First-principles data

transition state in the aqueous cleavage of the Si-O bond of Si(CH3)(OH)2-OSiH3 (a cluster model of a low-k organosilicate) by H3PO4, no further explicit waters, etchant at 1 mol/L, direct path with no adduct; at this point: Si-O forms, Si-O breaks and H transfer by ωB97M-V/SMD//B3LYP-D4 → Wiberg bond index of the Si–O bond to the leaving group 0.42, partial charge on the central Si from IAO population analysis 1.80 e, IAO atomic charge on the departing O atom -0.82 e, forming-bond Si–O Wiberg index 0.49
the intermediate in the aqueous cleavage of the Si-O bond of Si-OH at a corner of the cube Si8O12, whose other corners bear H (a cluster model of SiO2) by water (helped by H3PO4), 3 further explicit waters, etchant at 1 mol/L, associative path; at this point: adduct by ωB97M-V/SMD//B3LYP-D4 (remark: a structure keeps a stray imaginary mode) → Wiberg bond index of the Si–O bond to the leaving group 0.37, partial charge on the central Si from IAO population analysis 1.88 e, IAO atomic charge on the departing O atom -0.71 e
first intermediate in the aqueous cleavage of the Si-O bond of Si((CH2)3NH2)(OH)2-OSiH3 (a cluster model of a low-k film or a silane's monolayer) by acid hydrolysis with H3O⁺, 3 further explicit waters, etchant at 1 mol/L, associative path; at this point: adduct by ωB97M-V/SMD//B3LYP-D4 → Wiberg bond index of the Si–O bond to the leaving group 0.56, partial charge on the central Si from IAO population analysis 1.76 e, IAO atomic charge on the departing O atom -1.02 e
second intermediate in the aqueous cleavage of the Si-O bond of Si(NH2)(OH)2-OSiH3 (a cluster model of silicon oxynitride) by H3PO4 with H3O⁺, 3 further explicit waters, etchant at 1 mol/L, its parts already together, associative path; at this point: adduct by ωB97M-V/SMD//B3LYP-D4 → Wiberg bond index of the Si–O bond to the leaving group 0.61, partial charge on the central Si from IAO population analysis 1.82 e, IAO atomic charge on the departing O atom -1.04 e
the first transition state in the aqueous cleavage of the Si-O bond of SiF3-OSi(OH)3 (a cluster model of SiO2) by HF2⁻, no further explicit waters, etchant at 1 mol/L, associative path; at this point: Si-F forms and H transfer by ωB97M-V/SMD//B3LYP-D4 → Wiberg bond index of the Si–O bond to the leaving group 0.77, partial charge on the central Si from IAO population analysis 2.11 e, IAO atomic charge on the departing O atom -1.02 e, forming-bond Si–F Wiberg index 0.14
intermediate in the aqueous cleavage of the Si-O bond of Si(OSiH3)2(O⁻)-OSiH3 (a cluster model of SiO2 in an alkali) by F⁻, 3 further explicit waters, etchant at 1 mol/L, associative path; at this point: adduct by ωB97M-V/SMD//B3LYP-D4 (remark: continuum solvation is poor at so high a charge) → Wiberg bond index of the Si–O bond to the leaving group 0.45, partial charge on the central Si from IAO population analysis 1.85 e, IAO atomic charge on the departing O atom -1.02 e, Si–F Wiberg index for the newly created bond 0.46
third transition state in the aqueous cleavage of the Si-O bond of Si(CH3)(OH)2-OSiH3 (a cluster model of a low-k organosilicate) by HF, 4 further explicit waters, etchant at 1 mol/L, associative path; at this point: Si-O breaks by ωB97M-V/SMD//B3LYP-D4 → Wiberg bond index of the Si–O bond to the leaving group 0.17, partial charge on the central Si from IAO population analysis 1.86 e, IAO atomic charge on the departing O atom -0.88 e
first transition state in the aqueous acid hydrolysis of the Si-O bond of Si(OSiH3)2(OH)-OH (a cluster model of SiO2) with H3O⁺, 3 further explicit waters, etchant at 1 mol/L, associative path; at this point: Si-O forms by ωB97M-V/SMD//B3LYP-D4 → Wiberg bond index of the Si–O bond to the leaving group 0.52, partial charge on the central Si from IAO population analysis 1.93 e, IAO atomic charge on the departing O atom -0.72 e, forming-bond Si–O Wiberg index 0.20
the first transition state in the aqueous cleavage of the Si-O bond of Si(OSiH3)(OH)F-OSiH3 (a cluster model of SiO2) by OH⁻ with N(CH3)4⁺, 3 further explicit waters, etchant at 1 mol/L, its parts already together, associative path; at this point: Si-O forms and 2 H transfers by ωB97M-V/SMD//B3LYP-D4 → Wiberg bond index of the Si–O bond to the leaving group 0.69, partial charge on the central Si from IAO population analysis 1.92 e, IAO atomic charge on the departing O atom -1.02 e, forming-bond Si–O Wiberg index 0.22
second transition state in the aqueous cleavage of the Si-O bond of SiF3-OHf(OH)3 (a cluster model of a silicate of Hf) by water, 3 further explicit waters, in pure water, associative path; at this point: 2 H transfers by ωB97M-V/SMD//B3LYP-D4 → Wiberg bond index of the Si–O bond to the leaving group 0.69, partial charge on the central Si from IAO population analysis 1.99 e, IAO atomic charge on the departing O atom -0.95 e